| Crystal | Symmetry | Theory | Shear modulus (Hill average) [GPa] | Young's modulus (Hill average) [GPa] | Poisson's ratio (Hill average) | Longitudinal speed of sound in a polycrystal [km/s] | Transverse speed of sound in a polycrystal [km/s] | Elastic Debye temperature [K] |
|---|---|---|---|---|---|---|---|---|
| CuAgBr2 | P-4m2 | r2SCAN+D4 | 2.41 | 7.10 | 0.471 | 2.877 | 0.672 | 77.41 |
| Ba1 Ca1 O6 Sn2 | Fm-3m, No. 225 | PW91 | 89.30 | 222.2 | 0.244 | 6.575 | 3.826 | 525.5 |